Computed values

Compound & Symmetry & Functional & Result \\
\hline
Ag2CdSiSTe3 & Cm & DFT-r2SCAN & mean electron mass 0.12 electron masses \\
CaAg$_{6}$Si$_{2}$ & P4/mmm, no. 123 & DFT-HSE06 & density of states within about 0.2 eV of the Fermi level 0.246 states/eV per atom; elastic constant C11 117.9 GPa; elastic constant C13 71.14 GPa; elastic constant C44 44.58 GPa \\